compound  symmetry  case  method  remark  result
reaction Ru(cymene)(tmm)* → Ru(tmm)* + cymene* on Ru(0001)  -  cymene: p-cymene, tmm: trimethylenemethane  RPBE//rev-vdW-DF2  DFT didn't follow the whole path; the saddle is mainly another motion than the bond's breaking  E_TS relative to the gas-phase reactant 1.73 eV
clean Si(001)-2×1 with a single Ga atom immediately beneath the site  -  reaction AsH3(g) → AsH2* + H* (dissociative adsorption) at the two atoms of one dimer (bare Si and bare Si), A = 2.36 nm² per surface cell  RPBE//r2SCAN+rVV10  r2SCAN+rVV10 missed its lab check on barriers; the adsorbed state is at another site  E_a from the adsorbed state 0.53 eV
a-SiO2 (4.1 OH/nm²)  -  F atom (in FXe; bonded to Xe) of reacted XeF2 (split into FXe (on O) and F (on Si)), adsorbed at a surface density of 0.69 × 10¹⁴ per cm²  r2SCAN on r2SCAN+rVV10 geometries  one small patch, and a learned potential made the glass; the surface is metastable, as it has a lower form; other products may be lower; less sure, as electrons probably drifted into a level that the hole pulls down  atoms-in-molecules (AIM) charge on F with the core vacancy present and its charge counted 0.04 e; change in adsorbate Bader electron population from the ground state to the core-hole state (overestimates electron transfer) 0.39
reaction RuO(OH)(g) + e⁻ → RuO(g) + OH⁻(g)  -  -  CCSD(T)//ωB97X-D3(BJ)  not checked against measurements; some of this molecule's thresholds have a large triples correction; a ground state's spin is unsure  thermochemical onset at 0 K 2.19 eV
amorphous InGaZnO4  -  H atom (neighbours Ga at 1.65 Å (which has 3 O), Zn at 1.72 Å (3 O); nearest O at 2.75 and 2.85 Å) at an O vacancy holding one H (charge 0; as H on metal; the missing O was bonded to 1 Ga and 2 Zn; nearest metals Ga at 1.7 Å, Zn at 2.1 Å, In at 2.6 Å, Zn at 3.0 Å and Zn at 3.4 Å)  LAK on r2SCAN geometries  not checked against measurements; a learned potential made the glass; this form is never the stable one in HSE06  A_iso(¹H) 33.9 MHz; ¹H hyperfine coupling tensor principal component (smallest in magnitude) 30.3 MHz; intermediate-magnitude principal value of the ¹H hyperfine tensor 31.1 MHz; largest-magnitude principal value of the ¹H hyperfine tensor 40.2 MHz
(Sr, Ti)-codoped w-AlN with Sr on 8.33% and Ti on 8.33% of cation sites  -  zero stress, single Al40Sr4Ti4N48 SQS, monodomain state  PBEsol  not checked against measurements  elastic stiffness C11 302 GPa; elastic stiffness C12 132 GPa; elastic stiffness C13 111 GPa; elastic stiffness C33 277 GPa; elastic stiffness C44 89 GPa
V_N near the interfaces of Si3N4 on polar-terminated GaN  -  1.2 Å into the amorphous Si3N4 from interface 1, the Ga face, (0001), of GaN against Si3N4, total charge +2, reaction: H in the N vacancy → the vacancy + H on a nearby anion  HSE06  one path at one site in one model; a higher saddle may be missing; more than one step, with one saddle converged; the products have a lower arrangement; not checked against measurements  reverse activation energy 2.43 eV
amorphous oxide of In and Zn in the atomic ratio 1:3  -  O atom (neighbours Zn at 1.89 Å (which has 4 O), Zn at 1.98 Å (5 O), In at 2.13 Å (6 O), In at 2.22 Å (4 O); 3.19 Å from the defect) at an O vacancy (charge 0; the missing O was bonded to 2 In and 2 Zn; nearest metals Zn at 1.5 Å, In at 1.9 Å, In at 2.4 Å, Zn at 2.6 Å and Zn at 3.0 Å)  r2SCAN with a full core hole  such values missed their lab check; a learned potential made the glass; it may ionize in a larger cell; includes a lasting rearrangement of the glass  change in oxygen K-edge X-ray absorption onset energy from that of the same atom without the defect -0.21 eV; O K-edge NEXAFS centroid shift referenced to the same atom without the defect 0.10 eV
NbCl5 adsorbed on bare Rh(111)  -  coverage 1.01 per nm², reacted: split into NbCl4 (on Rh) and Cl (on Rh), 1 Nb-Cl bond opened  r2SCAN+rVV10  this method missed its lab check; other products may be lower  reactive adsorption energy from the gas (negative if exothermic) -4.41 eV
Ti adatom defect in free-standing monolayer WTe2 (2H phase)  -  -  HSE06  -  equilibrium charge state at midgap 0.00 e; most positive stable charge state 1 e; most negative stable charge state 0.00 e
HfSiO4  I41/amd  vacancy of Hf next to interstitial H, charge 0, spin 1/2, about C1 symmetry, nucleus: Hf with 8 O at 2.11 to 2.27 Å, 4.17 Å from the atom with the most spin  r2SCAN on HSE06 geometries  this charge is never the stable one; the isotropic part lacks core polarization  ¹⁷⁷Hf isotropic hyperfine parameter a_iso -1.48 MHz; ¹⁷⁷Hf dipolar HFC A_dip (A∥ = A_iso + 2A_dip) 0.16 MHz
antipolar orthorhombic Hf0.5Zr0.5O2 (Pbca) with 6.25 cat.% Gd, 3.12 cat.% Ce and charge-compensating oxygen vacancies (1.56% of O sites)  -  σ = 0, single SQS configuration, Zr15Hf14Gd2CeO63  HSE06 on r2SCAN+rVV10 geometries  not checked against measurements; 4f levels left out  highest occupied level relative to that of the polar Pca2_1 phase, aligned at the anions -0.08 eV; CBO with respect to the polar Pca21 phase, aligned at the anions -0.05 eV